Computed values

We ran PBE+D3 on a nanosheet of Ga1 In3 Se2 Te2 (remark: doubtful) and found that its valence band maximum below the vacuum level is 5.58 eV.